First-principles data

At the r2SCAN meta-GGA level, the (001) surface of MnZn2 (space group I4/mmm) shows a vacuum work function of 3.9 eV.
According to r2SCAN+DMFT at 600 K with a fixed double counting, paramagnetic, C₂Co₃Cr₆NiSi₂ (space group #46) has a computed paramagnetic-phase band gap from dynamical mean-field theory of 0.0 eV, a largest instantaneous local magnetic moment along one axis from DMFT of 2.09 μ_B and a largest PM-state long-lived site magnetic moment along one axis calculated with DMFT of 0.66 μ_B.
According to r2SCAN meta-GGA, AlIrMn₄ (space group #38) has a magnetization allowing for noncollinear spins of 0.32 T and a stabilisation of the most favourable collinear or non-collinear magnetic structure with respect to FM of 249 meV per magnetic atom.
According to r2SCAN+rVV10, HfNi₂S₆Zr (space group #156) has a ΔE vs. competing phases of 83 meV/atom, a cohesive energy of the solid of 5.29 eV atom⁻¹ and a N(E_F) of 0.30 per eV per atom.
At the r2SCAN+rVV10 level, Hf₃P₂S₃ (space group #10) shows an average volume per atom of 21 Å³/atom.
At the r2SCAN meta-GGA level, Ba₂NO₃Re (space group #107) shows a net magnetic moment μ of 0.0 μB/atom.
At the r2SCAN+U level, Fe3AlO6 (space group Pna21) shows an elastic shear modulus of 82 GPa and a Young's modulus (Y) of 215 GPa.
According to r2SCAN meta-GGA, TiNiSi-type MnNiSi has an average volume per atom of 12 Å³/atom.